Calculated properties

Q: What does PBEsol ΔSCF on r²SCAN+rVV10 geometries give for a C atom (bonded to 3 H and Si; one of 3 alike) of intact adsorbed SiMe3(OH) on hydroxylated monoclinic HfO2 (-111) facet with 2.3 terminal OH and 2.3 μ-OH groups per nm² (at a coverage of 0.76/nm²) (remark: its lab check passed, but had no case like this)?
A: The C 1s binding energy (referenced to the vacuum level of the adsorbate-free surface, calibrated to one measured line) is 289.39 eV.

Task: estimate the DFT (PBEsol) result for the band of the O-H stretch of hydrogen-bonded OH bonded to Hf and Si (one mode per cell) at the reacting site after the step Ge-O-H* + HfCl4 → Ge-O-HfCl3* + HCl (earlier: GeCl4 binds at O-H and loses Cl as HCl, then H2O replaces the grafted group's Cl with OH, releasing HCl (three times)) on (101)-oriented alpha-cristobalite SiO2 with 4.9 Q3 Si-OH surface sites per nm² (1.6 nm² supercell) (remark: such values missed their lab check in r2SCAN+rVV10; the product may have lower forms).
Answer: wave number (harmonic) 3016 cm-1

Task: estimate the HISS result for a C adatom sitting over a second-layer C, with a dangling bond and three Si back-bonds, near the SiO2 interface on polar 4H-SiC faces (0.5 Å into the amorphous SiO2 from interface 1, the Si face, (0001), of 4H-SiC against SiO2, total charge +1, reaction: among the atoms of C-H + H on an anion, a step that breaks C-H and C-H and forms C-C, Si-C and H-H) (remark: one path at one site in one model; a more direct path may be much lower; the climb out of an intermediate well exceeds this barrier; more than one step, with one saddle converged; the same calculation in HSE06 missed its lab check).
Answer: reverse barrier 1.06 eV

Task: estimate the r²SCAN-D4//ωB97X-D3(BJ) result for the gas-phase dissociative electron attachment e⁻ + GeMe3(NiPr2) → GeMe2(NiPr2) + CH3⁻ (remark: not checked against measurements).
Answer: thermochemical threshold E_th(0 K) 3.07 eV

Q: What does harmonic transition-state theory on r²SCAN+rVV10//rev-vdW-DF2 give for the reaction Cu(P(CH3)3)(Cp)* → Cu(P(CH3)3)* + (Cp)* on Al-terminated θ-CuAl2(001) precovered with 6.0 C2H5 per nm² (1.83 nm² cell) (remark: the same calculation in rev-vdW-DF2 missed its lab check on clean surfaces' barriers; the saddle has no imaginary mode on a rigid slab; the surface itself rearranges; the layer rearranges into a higher form than its reference, and a lower one may exist; the search may have missed a lower arrangement of the layer; getting through the layer probably has a higher barrier; may be too fast, as any rise to the separated fragments isn't counted)?
A: The log10 of the reactive sticking coefficient at 300 °C, neglecting site blocking by the layer is -17.5.

Q: What does ωB97X-D3(BJ) (ωB97X-V for some structures) give for the pre-reaction complex of the gas-phase oxidative addition Ru(CO)3 + SiHCl3 → RuH(SiCl3)(CO)3 (in the singlet electronic state)?
A: The entropy change from the isolated reactants at 298 K and 1 bar is -166.2 J/(mol K).

Task: estimate the r²SCAN on HSE06 geometries result for Se_Si–In_Si in Si-I (charge 0, spin 1/2, about C3v symmetry, nucleus: Si with 4 Si at 2.35 to 2.36 Å, 3.86 Å from the atom with the most spin, mean of 3 alike) (remark: probably depends on the cell's size; the isotropic part lacks core polarization).
Answer: ²⁹Si Fermi contact term -13.9 MHz and anisotropic HF interaction constant b for ²⁹Si (defined by A∥ = a + 2b) -0.79 MHz

Q: What does LAK on r²SCAN geometries give for an O atom (bonded to 1 In and 2 Ga; 3.75 Å from the defect) at an O vacancy holding one H (charge +1; as H on metal; the missing O was bonded to 1 In and 2 Ga; nearest metals Ga at 1.9 Å, Ga at 2.1 Å, In at 2.2 Å, Ga at 3.6 Å and Ga at 3.6 Å) in amorphous In-Ga mixed oxide with a molar In-to-Ga ratio of 1:5 (remark: such values missed their lab check; a learned potential made the glass)?
A: The ¹⁷O quadrupole coupling C_Q (eQV_zz/h) is 3.56 MHz.

Task: estimate the HSE06 hybrid DFT result for the N_Si–H complex near the Si(001)/Si3N4 interface (d_int = 9.0 Å (in Si, from interface #2)) (remark: one site in one model; shallow levels aren't counted; the passivant doesn't stay bonded at the defect).
Answer: Fermi-level-independent charge state within the band gap of Si 0.00 e

Q: What does RPBE//rev-vdW-DF2 give for HCOOH adsorbed on Rh(211) already carrying 5.6 Cl adatoms per square nanometre (1.07 nm² surface supercell) (remark: the same calculation in rev-vdW-DF2 missed its lab check on clean surfaces)?
A: The adsorption energy E_ads (negative = bound) is 0.19 eV and the shift in adsorption energy vs. the clean surface (positive if weaker) is 0.57 eV.

Q: What does PBEsol on HSE06 geometries give for Cr_Ga in zinc blende GaP (F-43m) (charge -2, spin 5/2, about Td symmetry, nucleus: P with 3 Ga at 2.31 Å and 1 Cr at 2.40 Å, 2.4 Å from the atom with the most spin, mean of 4 alike)?
A: The local spin population from Voronoi analysis is 0.063 electrons.

Q: What does r²SCAN+rVV10 give for antipolar orthorhombic Pbca HfO2 with cation fractions of 3.12% barium and 6.25% tantalum (no applied stress, one SQS realization with cell contents Hf29Ta2BaO64) (remark: not checked against measurements)?
A: The energy difference from the polar Pca2_1 phase, E − E(Pca2_1) is -20.4 meV per formula unit.